Relaxed structures from a DFT study of interstitial O near the interface of amorphous Al2O3 on amorphous InGaZn4O7

They can include metastable forms and reference structures, such as a clean host or a free molecule. Learned potentials proposed many of the starting structures, and made any amorphous part.

A periodic cell (Al52Ga11In11O156Zn44), relaxed in HSE06:
274
Lattice="11 0 0 0 11 0 0 0 25.5228" pbc="T T T"
Al 3.603 1.334 0.017
Zn 3.548 4.38 0.037
Zn 0.544 1.336 0.172
O 5.496 3.88 0.156
O 8.545 7.75 0.159
Al 10.663 4.584 0.314
Zn 2.219 6.968 0.345
Zn 5.058 8.623 0.34
Zn 10.496 7.907 0.43
Ga 6.624 0.48 0.478
O 6.982 9.714 0.547
In 7.531 5.815 0.655
O 3.171 8.833 0.752
Zn 8.612 2.256 1.387
O 2.955 5.603 1.41
O 5.958 7.201 1.388
O 3.95 1.836 1.676
O 10.431 1.539 1.817
O 7.757 3.927 2.014
O 6.858 1.337 2.082
O 10.832 4.468 2.104
O 0.836 7.599 2.094
In 7.719 8.445 2.09
In 5.705 3.165 2.255
Zn 4.429 6.506 2.357
O 8.508 6.547 2.537
Zn 1.331 5.702 2.566
Zn 2.351 8.89 2.597
Zn 10.73 10.881 2.791
O 9.531 9.352 2.907
Ga 3.058 0.941 3.041
O 1.682 10.673 3.029
Zn 0.333 2.77 3.151
O 4.807 4.826 3.265
In 8.962 4.765 3.549
Zn 10.516 7.74 3.583
O 3.764 7.899 3.6
O 6.952 9.596 3.614
Zn 6.33 0.622 3.835
O 2.176 2.433 3.777
O 4.413 10.989 3.82
O 5.542 2.501 4.367
O 1.937 5.462 4.434
Zn 5.252 8.954 4.411
In 3.395 3.857 4.642
Ga 8.644 10.003 4.563
O 10.219 3.363 4.688
O 10.278 0.141 4.782
Zn 5.704 5.693 4.758
O 9.954 6.252 4.898
O 0.93 8.389 4.89
O 7.53 4.977 5.128
Zn 2.604 7.304 5.083
Zn 1.032 10.344 5.243
O 7.685 0.399 5.368
O 6.295 7.371 5.412
Ga 8.095 6.839 5.595
O 8.956 8.54 5.635
Zn 4.321 0.539 5.687
In 0.358 4.85 5.734
Zn 9.439 1.56 5.923
O 4.639 4.63 6.065
O 2.466 0.301 6.162
In 6.461 3.241 6.161
O 5.05 9.739 6.202
In 10.766 8.017 6.645
O 1.81 3.617 6.668
O 3.261 7.721 6.845
Zn 6.628 10.785 6.904
O 5.417 1.465 7.039
Zn 1.534 1.693 7.012
O 8.207 2.494 7.131
Zn 5.39 8.1 7.197
O 0.571 6.175 7.408
O 8.329 6.544 7.445
O 0.824 9.576 7.429
Zn 2.896 9.628 7.371
O 10.721 1.524 7.597
Zn 4.672 5.122 7.95
O 9.237 7.445 8.105
O 6.228 4.023 8.199
Zn 2.339 6.827 8.259
O 6.718 9.645 8.446
Zn 9.706 2.921 8.539
Ga 1.968 3.866 8.525
Zn 4.246 1.234 8.57
O 5.552 6.761 8.56
Zn 0.109 10.883 8.646
Zn 6.999 2.347 8.771
O 2.578 2.161 8.906
Zn 7.249 5.597 8.903
O 3.84 10.354 8.925
O 3.118 5.142 9.125
Zn 10.329 5.773 9.063
O 8.823 4.527 9.377
O 0.418 4.027 9.46
In 8.205 8.75 9.522
O 9.608 10.236 9.742
O 2.402 7.755 9.901
O 5.71 1.402 9.956
O 8.559 2.081 10.08
Zn 5.659 10.302 10.076
O 1.204 0.014 10.284
Zn 5.489 7.294 10.405
O 7.523 7.066 10.483
O 10.562 7.053 10.476
In 2.864 9.655 10.684
Ga 8.641 0.446 10.864
In 2.171 1.737 10.995
Ga 8.438 3.704 11.115
Zn 3.501 5.113 11.226
Ga 1.198 7.285 11.18
O 7.331 10.225 11.218
O 4.788 8.892 11.254
Ga 5.432 2.49 11.403
O 6.617 3.921 11.358
Zn 0.433 4.436 11.428
O 3.737 3.2 11.529
Zn 10.848 10.035 11.455
O 3.513 0.349 11.818
Zn 9.023 6.924 11.778
O 9.616 4.9 11.908
O 4.948 6.167 11.965
O 1.779 5.762 12.119
O 1.263 8.873 12.1
O 0.758 2.682 12.195
O 9.804 0.455 12.252
O 9.433 8.663 12.665
Zn 6.481 5.323 12.783
O 8.453 2.623 12.889
Zn 4.738 7.878 12.988
Zn 7.778 9.587 13.035
O 5.668 1.611 13.118
Ga 10.204 2.034 13.183
Al 4.145 0.539 13.419
O 8.009 6.245 13.635
Zn 0.038 8.584 13.72
Zn 9.673 5.294 13.847
O 3.029 7.539 13.911
Ga 7.122 2.425 14.123
Zn 4.323 3.27 14.082
Al 2.044 6.067 14.067
O 6.358 8.342 14.102
Zn 1.605 2.671 14.173
O 3.234 1.663 14.308
O 6.184 4.069 14.339
O 2.732 4.417 14.273
O 0.248 6.667 14.258
O 4.239 9.989 14.339
O 0.228 1.256 14.449
O 10.505 3.715 14.423
O 7.221 10.648 14.598
O 1.249 9.635 14.875
Al 7.564 7.323 14.989
Al 2.867 8.932 14.963
Al 5.801 9.768 15.255
Al 0.372 0.006 15.585
O 7.8 1.888 15.774
O 9.033 7.826 15.858
Al 8.129 0.181 15.984
O 4.344 5.68 16.023
O 1.845 6.011 16.021
O 9.715 10.42 15.96
Al 10.765 3.766 16.133
Al 5.895 4.774 16.064
Al 0.212 6.704 16.081
O 4.598 3.242 16.174
Al 2.977 4.417 16.173
O 6.797 6.377 16.23
O 1.494 3.252 16.281
O 5.338 0.161 16.555
O 10.114 5.418 16.598
O 3.187 8.42 16.606
O 6.372 8.901 16.697
O 7.4 4.158 16.975
Al 9.729 8.963 16.973
O 0.887 0.542 17.097
Al 4.839 1.775 17.117
O 0.329 8.19 17.078
O 9.844 2.873 17.262
Al 3.492 6.484 17.406
Al 7.957 2.535 17.532
Al 8.552 5.363 17.547
Al 1.612 1.997 17.556
O 7.737 0.01 17.726
Al 6.407 7.452 17.791
Al 1.921 8.65 17.839
O 3.282 1.524 17.942
O 3.07 4.715 17.951
Al 6.083 10.243 17.978
O 6.165 2.337 18.208
O 5.005 6.563 18.438
O 7.768 6.591 18.562
O 2.402 7.186 18.625
O 9.476 9.429 18.668
O 2.215 10.03 18.846
O 1.085 2.939 18.944
O 8.776 1.897 19.096
Al 10.186 3.07 19.113
O 9.159 4.573 19.101
O 5.974 8.817 19.071
Al 8.935 0.137 19.238
O 5.086 0.132 19.319
Al 3.326 0.334 19.255
Al 2.502 4.183 19.505
Al 5.729 3.091 19.72
O 6.435 4.687 20.048
O 3.934 3.094 20.108
O 1.119 5.292 20.069
Al 8.164 5.624 20.147
Al 5.173 5.924 20.073
O 0.719 8.41 20.145
Al 9.994 8.501 20.061
O 10.663 0.251 20.258
Al 2.01 6.952 20.331
Al 1.168 10.144 20.42
O 9.317 6.995 20.458
O 7.747 10.797 20.548
O 3.555 5.563 20.633
Al 5.03 8.632 20.558
O 2.435 0.417 20.788
Al 6.1 0.337 20.862
O 10.512 3.025 20.947
O 3.303 8.318 20.968
O 5.899 2.062 21.144
O 5.84 7.148 21.181
Al 0.549 4.36 21.42
O 9.508 9.182 21.638
O 5.279 9.978 21.643
Al 10.732 1.422 21.665
Al 4.254 2.618 21.843
O 2.164 3.76 22.033
O 8.354 5.544 22.012
O 1.821 6.63 22.13
Al 9.012 7.291 22.18
Al 8.396 10.479 22.217
O 0.928 10.077 22.355
O 9.22 1.12 22.514
Al 3.264 5.323 22.502
Al 2.333 0.316 22.578
Al 2.966 8.054 22.735
O 3.945 1.139 22.765
O 4.695 4.068 22.813
O 1.053 1.615 22.926
O 6.821 0.315 22.967
O 10.763 4.815 22.955
O 7.617 7.924 22.997
Al 5.96 7.206 23.07
O 4.197 6.812 23.151
Al 8.931 4.586 23.334
O 10.421 7.487 23.258
O 7.537 3.374 23.39
Al 10.599 9.3 23.36
Al 5.049 10.55 23.367
Al 7.879 1.653 23.526
O 3.24 9.835 23.465
Al 0.8 6.351 23.642
Al 1.628 3.264 23.761
O 8.946 9.937 23.88
Al 6.022 4.208 23.995
O 2.258 5.083 24.078
O 5.735 8.857 24.064
O 6.52 5.868 24.199
O 1.92 7.861 24.199
Al 7.686 8.876 24.539
O 2.992 2.728 24.756
Al 2.097 9.562 24.98
O 5.03 0.397 25.059
O 0.371 3.162 25.083
O 9.052 4.748 25.109
O 0.279 9.527 25.068
O 7.996 1.45 25.244
O 0.326 6.152 25.412
O 2.157 0.312 25.468

A periodic cell (Al52Ga11In11O156Zn44), relaxed in HSE06:
274
Lattice="11 0 0 0 11 0 0 0 25.5228" pbc="T T T"
Al 3.617 1.339 0.024
Zn 3.548 4.389 0.049
Zn 0.533 1.315 0.099
O 5.489 3.883 0.167
O 8.548 7.77 0.167
Al 10.683 4.593 0.277
Zn 2.211 6.968 0.36
Zn 10.502 7.91 0.419
Zn 5.086 8.625 0.373
Ga 6.639 0.498 0.492
O 6.988 9.725 0.578
In 7.573 5.836 0.655
O 3.197 8.833 0.766
Zn 8.619 2.29 1.391
O 2.968 5.613 1.429
O 6.004 7.202 1.446
O 3.98 1.833 1.682
O 10.441 1.514 1.752
O 7.747 3.989 2.007
O 10.874 4.482 2.042
O 6.892 1.356 2.089
O 0.86 7.601 2.08
In 7.74 8.466 2.125
In 5.707 3.188 2.278
Zn 4.448 6.494 2.378
O 8.669 6.596 2.525
Zn 1.33 5.697 2.588
Zn 2.375 8.87 2.609
Zn 10.744 10.875 2.746
O 9.538 9.352 2.947
Zn 0.384 2.79 3.015
O 1.719 10.67 3.037
Ga 3.097 0.953 3.054
O 4.777 4.831 3.339
Zn 10.477 7.672 3.525
In 8.925 4.808 3.582
O 3.796 7.889 3.642
O 6.985 9.614 3.682
O 2.193 2.439 3.763
O 4.443 0.019 3.867
Zn 6.391 0.64 3.865
O 5.683 2.49 4.336
O 10.21 3.321 4.473
O 1.806 5.461 4.494
Zn 5.274 8.966 4.454
Ga 8.69 10.006 4.627
O 10.354 0.11 4.738
In 3.264 3.929 4.709
Zn 5.687 5.756 4.806
O 0.933 8.376 4.838
O 9.915 6.309 5.009
Zn 2.576 7.267 5.087
Zn 1.121 10.315 5.125
O 7.511 5.065 5.159
O 7.78 0.449 5.449
O 6.332 7.379 5.569
Zn 4.325 0.521 5.744
Zn 9.622 1.569 5.776
In 0.148 4.702 5.833
O 8.934 8.624 5.815
Ga 8.122 6.837 5.883
In 6.457 3.276 6.1
O 4.614 4.62 6.079
O 2.458 0.234 6.206
O 5.091 9.76 6.228
In 10.772 7.919 6.564
O 8.532 2.883 6.704
O 1.78 3.562 6.657
O 3.265 7.698 6.845
Zn 6.672 10.777 6.925
O 5.49 1.49 7.048
O 9.428 3.986 7.039
Zn 1.52 1.622 7.078
Zn 5.338 8.119 7.232
O 0.537 6.15 7.444
Zn 2.82 9.578 7.43
O 0.798 9.407 7.509
O 10.69 1.412 7.613
O 8.69 6.892 7.735
Zn 4.713 5.139 7.95
O 6.348 4.072 8.083
Zn 2.293 6.8 8.237
Ga 1.994 3.845 8.507
O 6.77 9.646 8.474
Zn 4.269 1.185 8.562
O 5.623 6.749 8.555
Zn 0.054 10.77 8.628
Zn 9.909 2.896 8.697
Zn 7.359 5.674 8.832
O 2.582 2.126 8.883
Zn 10.207 5.708 8.948
O 3.857 10.312 8.928
Zn 6.912 2.583 9.044
O 3.146 5.119 9.096
In 8.342 8.507 9.123
O 0.451 4.01 9.48
O 8.741 4.505 9.53
O 9.515 10.109 9.697
O 2.387 7.723 9.877
O 5.642 1.435 9.978
O 8.546 2.048 10.006
Zn 5.708 10.24 10.103
O 1.181 10.965 10.248
O 10.461 7.101 10.286
Zn 5.543 7.29 10.414
O 7.544 7.145 10.45
In 2.852 9.62 10.688
Ga 8.568 0.378 10.779
In 2.129 1.698 10.972
Ga 1.099 7.266 11.071
Ga 8.419 3.701 11.205
Zn 3.471 5.118 11.226
O 4.762 8.855 11.255
O 6.572 3.847 11.376
Zn 0.415 4.425 11.445
Zn 10.784 9.976 11.404
O 7.169 10.443 11.386
Ga 5.34 2.444 11.472
O 3.661 3.192 11.52
Zn 8.997 6.957 11.746
O 3.467 0.33 11.84
O 9.621 4.946 11.939
O 4.948 6.146 11.95
O 1.2 8.819 12.047
O 9.803 0.466 12.116
O 1.725 5.786 12.076
O 0.726 2.66 12.172
O 9.412 8.669 12.665
Zn 6.454 5.299 12.798
O 8.446 2.62 12.896
Zn 4.73 7.858 12.987
Zn 7.745 9.599 13.022
Ga 10.187 1.975 13.128
O 5.598 1.622 13.187
Al 4.077 0.529 13.452
O 7.981 6.24 13.637
Zn 0.03 8.585 13.702
Zn 9.664 5.31 13.867
O 3.015 7.538 13.902
Al 2.015 6.077 14.048
Ga 7.102 2.413 14.138
Zn 4.291 3.246 14.126
O 6.337 8.345 14.108
Zn 1.546 2.696 14.165
O 3.158 1.659 14.324
O 2.716 4.431 14.255
O 0.233 6.679 14.261
O 0.179 1.233 14.423
O 10.523 3.725 14.419
O 6.176 4.061 14.352
O 4.218 9.988 14.362
O 7.215 10.651 14.619
O 1.241 9.631 14.859
Al 7.549 7.327 14.987
Al 2.855 8.92 14.97
Al 5.791 9.774 15.261
Al 0.365 0.002 15.575
O 7.8 1.892 15.78
O 9.02 7.829 15.861
Al 8.127 0.183 15.995
O 4.335 5.684 16.023
O 1.83 6.014 16.015
O 9.711 10.421 15.972
Al 10.755 3.776 16.132
Al 5.888 4.779 16.07
Al 0.201 6.712 16.081
O 4.585 3.243 16.18
Al 2.952 4.438 16.168
O 6.789 6.382 16.238
O 1.485 3.262 16.28
O 5.327 0.168 16.566
O 10.102 5.426 16.598
O 3.175 8.412 16.612
O 6.359 8.906 16.704
O 7.393 4.163 16.982
Al 9.719 8.963 16.978
O 0.896 0.551 17.074
Al 4.833 1.781 17.129
O 0.322 8.193 17.082
O 9.839 2.883 17.264
Al 3.494 6.493 17.412
Al 7.955 2.542 17.536
Al 1.612 2.005 17.551
Al 8.544 5.37 17.551
O 7.732 0.014 17.735
Al 6.405 7.46 17.796
Al 1.912 8.651 17.848
O 3.062 4.725 17.949
O 3.279 1.533 17.954
Al 6.078 10.248 17.984
O 6.164 2.342 18.213
O 5.006 6.567 18.443
O 7.768 6.601 18.568
O 2.403 7.191 18.632
O 9.475 9.435 18.674
O 2.209 10.039 18.845
O 1.083 2.943 18.942
O 8.778 1.903 19.099
Al 10.185 3.077 19.114
O 9.157 4.581 19.105
O 5.977 8.822 19.079
Al 8.933 0.142 19.243
O 5.084 0.135 19.329
Al 3.324 0.338 19.259
Al 2.502 4.187 19.505
Al 5.732 3.1 19.725
O 3.938 3.104 20.114
O 6.438 4.695 20.051
O 1.125 5.297 20.073
Al 5.177 5.932 20.079
O 0.723 8.416 20.147
Al 9.997 8.51 20.066
Al 8.165 5.635 20.151
O 10.667 0.256 20.263
Al 2.017 6.958 20.337
Al 1.171 10.149 20.425
O 9.322 7.004 20.463
O 3.56 5.572 20.64
Al 5.038 8.638 20.567
O 7.749 10.806 20.555
O 2.441 0.418 20.793
Al 6.101 0.342 20.869
O 10.516 3.031 20.95
O 3.31 8.328 20.972
O 5.903 2.068 21.148
O 5.848 7.154 21.188
Al 0.552 4.367 21.422
O 9.511 9.194 21.643
Al 10.738 1.428 21.668
O 5.291 9.98 21.657
Al 4.263 2.626 21.849
O 2.167 3.765 22.036
O 8.344 5.56 22.014
O 1.831 6.642 22.135
Al 9.016 7.303 22.185
Al 8.399 10.49 22.224
O 0.94 10.076 22.358
O 9.226 1.13 22.519
Al 3.273 5.332 22.508
Al 2.345 0.315 22.582
Al 2.977 8.064 22.741
O 3.953 1.147 22.77
O 4.701 4.076 22.821
O 1.062 1.611 22.93
O 10.76 4.842 22.942
O 6.828 0.323 22.974
O 7.623 7.936 23.007
Al 5.969 7.213 23.081
O 4.207 6.821 23.156
Al 8.933 4.594 23.323
O 10.428 7.504 23.258
O 7.536 3.386 23.39
Al 10.607 9.312 23.364
Al 5.061 10.556 23.379
Al 7.882 1.667 23.529
O 3.256 9.838 23.471
Al 0.807 6.367 23.635
Al 1.647 3.265 23.758
O 8.953 9.949 23.889
Al 6.024 4.218 24.012
O 2.267 5.088 24.08
O 5.748 8.863 24.089
O 6.522 5.88 24.219
O 1.934 7.87 24.208
Al 7.688 8.891 24.55
O 2.998 2.733 24.768
O 0.367 3.161 25.044
Al 2.118 9.563 24.991
O 5.046 0.406 25.065
O 9.063 4.758 25.095
O 0.293 9.542 25.072
O 8.002 1.47 25.246
O 0.331 6.169 25.392
O 2.175 0.313 25.466

A periodic cell (Al52Ga11In11O156Zn44, charge -1, net moment 1 μB), relaxed in HSE06:
274
Lattice="11 0 0 0 11 0 0 0 25.5228" pbc="T T T"
Al 3.623 1.346 -0.001
Zn 3.567 4.398 0.039
O 8.565 7.749 0.148
Zn 0.55 1.325 0.163
O 5.523 3.906 0.157
Al 10.689 4.585 0.313
Zn 2.211 6.998 0.395
Zn 10.51 7.904 0.438
Zn 5.082 8.623 0.351
Ga 6.638 0.479 0.488
O 7.004 9.713 0.551
In 7.549 5.79 0.659
O 3.199 8.852 0.76
Zn 8.618 2.255 1.418
O 2.989 5.614 1.415
O 5.983 7.193 1.383
O 3.963 1.854 1.656
O 10.434 1.514 1.785
O 7.764 3.926 2.042
O 6.856 1.338 2.088
O 10.882 4.473 2.086
O 0.886 7.595 2.09
In 7.75 8.418 2.089
In 5.711 3.183 2.272
Zn 4.46 6.51 2.378
O 8.56 6.514 2.485
Zn 1.367 5.681 2.586
Zn 2.393 8.914 2.631
Zn 10.757 10.872 2.802
O 9.553 9.327 2.918
O 1.704 10.701 2.935
Ga 3.063 0.967 3.026
Zn 0.348 2.765 3.1
O 4.861 4.863 3.308
In 8.944 4.793 3.606
Zn 10.554 7.728 3.573
O 3.806 7.903 3.625
O 6.97 9.552 3.605
O 4.403 0.002 3.812
Zn 6.308 0.625 3.838
O 2.194 2.458 3.764
O 5.534 2.528 4.358
Zn 5.311 8.925 4.436
O 1.946 5.46 4.456
O 10.182 3.309 4.575
Ga 8.648 9.991 4.566
In 3.42 3.858 4.69
O 10.284 0.138 4.763
Zn 5.784 5.71 4.81
O 9.968 6.323 4.928
O 0.961 8.4 4.876
Zn 2.617 7.302 5.098
O 7.686 0.423 5.288
O 7.592 4.99 5.255
Zn 0.952 10.319 5.359
O 6.391 7.355 5.547
Zn 4.269 0.473 5.695
In 0.355 4.776 5.737
O 8.958 8.621 5.753
Zn 9.441 1.587 5.88
Ga 8.172 6.83 5.878
O 4.675 4.662 6.082
O 2.428 0.246 6.215
In 6.448 3.213 6.183
O 5.15 9.769 6.176
O 1.918 3.592 6.649
In 10.755 7.92 6.607
O 3.31 7.768 6.843
Zn 6.67 10.893 6.9
O 5.332 1.48 7.001
Zn 1.534 1.696 7.043
O 8.102 2.301 7.152
O 9.909 4.376 7.16
Zn 5.382 8.158 7.208
O 0.688 6.238 7.408
O 0.752 9.506 7.44
Zn 2.811 9.612 7.444
O 10.715 1.445 7.564
O 8.763 6.959 7.718
Zn 4.738 5.152 7.962
O 6.298 4.066 8.184
Zn 2.394 6.823 8.241
O 6.792 9.723 8.442
Zn 9.69 2.899 8.482
Ga 2.007 3.874 8.515
O 5.653 6.796 8.536
Zn 4.241 1.207 8.573
Zn 0.049 10.851 8.638
O 2.572 2.15 8.915
Zn 7.017 2.405 8.851
Zn 7.35 5.654 8.851
Zn 10.264 5.669 8.868
O 3.854 10.323 8.934
O 3.18 5.139 9.117
In 8.328 8.545 9.101
O 0.478 4.059 9.477
O 8.752 4.512 9.497
O 9.532 10.122 9.704
O 5.681 1.432 9.944
O 2.42 7.749 9.877
O 8.595 2.057 10.095
Zn 5.725 10.274 10.088
O 10.505 7.067 10.236
O 1.185 10.973 10.252
O 7.562 7.163 10.427
Zn 5.558 7.312 10.402
In 2.867 9.634 10.697
Ga 8.591 0.382 10.815
In 2.138 1.715 10.974
Ga 1.124 7.253 11.046
Ga 8.438 3.69 11.162
Zn 3.497 5.119 11.215
O 4.786 8.876 11.252
Ga 5.401 2.471 11.42
O 6.611 3.873 11.427
Zn 0.415 4.429 11.408
Zn 10.799 9.957 11.383
O 7.191 10.423 11.383
O 3.708 3.197 11.543
Zn 9.042 6.937 11.682
O 3.467 0.338 11.838
O 9.623 4.95 11.923
O 4.968 6.163 11.941
O 1.21 8.803 12.035
O 1.744 5.787 12.078
O 9.81 0.407 12.179
O 0.731 2.665 12.173
O 9.425 8.628 12.649
Zn 6.481 5.316 12.798
O 8.484 2.63 12.923
Zn 4.742 7.867 12.974
Zn 7.77 9.578 13.015
Ga 10.204 1.955 13.117
O 5.625 1.631 13.162
Al 4.102 0.553 13.437
O 7.993 6.238 13.657
Zn 0.044 8.582 13.685
Zn 9.672 5.314 13.847
O 3.032 7.551 13.902
Al 2.032 6.087 14.031
Ga 7.119 2.425 14.125
Zn 4.307 3.265 14.073
O 6.342 8.341 14.11
Zn 1.557 2.724 14.156
O 3.174 1.68 14.309
O 2.738 4.448 14.259
O 0.26 6.691 14.274
O 10.58 3.776 14.425
O 6.187 4.067 14.356
O 4.231 10.008 14.352
O 0.188 1.272 14.451
O 7.235 10.636 14.617
O 1.251 9.648 14.84
Al 7.557 7.329 14.989
Al 2.867 8.94 14.957
Al 5.801 9.774 15.25
Al 0.381 0.015 15.57
O 7.801 1.89 15.783
O 9.009 7.853 15.872
Al 8.137 0.184 15.99
O 4.359 5.691 16.027
O 1.865 6.025 16.032
O 9.729 10.437 15.976
Al 10.783 3.799 16.135
Al 5.903 4.779 16.063
Al 0.237 6.715 16.088
O 4.594 3.248 16.172
Al 2.985 4.432 16.164
O 6.811 6.382 16.25
O 1.51 3.271 16.288
O 5.341 0.176 16.559
O 10.125 5.447 16.619
O 3.182 8.436 16.603
O 6.336 8.903 16.703
O 7.409 4.168 16.977
Al 9.734 8.975 16.974
O 0.925 0.546 17.073
Al 4.847 1.788 17.119
O 0.337 8.207 17.076
O 9.859 2.895 17.254
Al 3.492 6.493 17.403
Al 1.629 2.007 17.546
Al 7.972 2.551 17.524
Al 8.55 5.386 17.544
O 7.742 10.996 17.731
Al 6.41 7.462 17.796
Al 1.927 8.666 17.841
O 3.295 1.536 17.954
O 3.082 4.725 17.952
Al 6.081 10.247 17.976
O 6.178 2.345 18.209
O 5.005 6.58 18.444
O 7.769 6.602 18.578
O 2.407 7.2 18.626
O 9.495 9.436 18.674
O 1.096 2.942 18.941
O 2.222 10.043 18.854
O 8.795 1.898 19.08
Al 10.197 3.081 19.105
O 9.161 4.58 19.099
O 5.995 8.827 19.081
Al 8.943 0.138 19.235
O 5.095 0.137 19.326
Al 3.336 0.346 19.264
Al 2.514 4.188 19.504
Al 5.74 3.096 19.722
O 6.444 4.692 20.05
O 3.946 3.098 20.111
O 1.132 5.299 20.069
Al 8.175 5.633 20.15
Al 5.184 5.931 20.072
Al 10.012 8.508 20.066
O 0.737 8.419 20.155
O 10.679 0.259 20.264
Al 2.028 6.96 20.333
Al 1.183 10.153 20.432
O 9.338 7 20.459
O 3.568 5.569 20.632
Al 5.049 8.635 20.562
O 7.765 10.809 20.553
O 2.452 0.42 20.8
Al 6.115 0.34 20.865
O 10.521 3.035 20.941
O 3.324 8.321 20.97
O 5.911 2.065 21.144
O 5.86 7.15 21.18
Al 0.562 4.367 21.42
O 9.525 9.19 21.64
O 5.302 9.979 21.648
Al 10.746 1.434 21.665
Al 4.267 2.622 21.846
O 2.18 3.766 22.027
O 8.371 5.551 22.012
O 1.84 6.639 22.132
Al 9.034 7.296 22.182
Al 8.415 10.486 22.221
O 0.945 10.083 22.366
O 9.237 1.129 22.52
Al 3.281 5.327 22.501
Al 2.347 0.321 22.595
Al 2.99 8.055 22.741
O 3.963 1.142 22.77
O 4.714 4.074 22.808
O 1.068 1.627 22.917
O 6.84 0.318 22.969
O 10.778 4.822 22.951
O 7.637 7.936 22.991
O 4.221 6.811 23.148
Al 5.983 7.21 23.07
Al 8.947 4.589 23.334
O 10.445 7.493 23.255
O 7.552 3.377 23.385
Al 10.619 9.304 23.37
Al 5.07 10.546 23.372
Al 7.895 1.657 23.537
O 3.266 9.828 23.459
Al 0.828 6.359 23.65
Al 1.649 3.272 23.76
O 8.967 9.944 23.884
Al 6.04 4.215 23.992
O 2.273 5.087 24.071
O 5.755 8.857 24.068
O 6.551 5.871 24.186
O 1.95 7.858 24.211
Al 7.705 8.88 24.543
O 3.029 2.748 24.739
Al 2.123 9.564 24.983
O 5.049 0.398 25.057
O 0.397 3.163 25.077
O 9.074 4.737 25.107
O 0.302 9.524 25.074
O 8.003 1.46 25.255
O 2.175 0.33 25.398
O 0.34 6.157 25.406
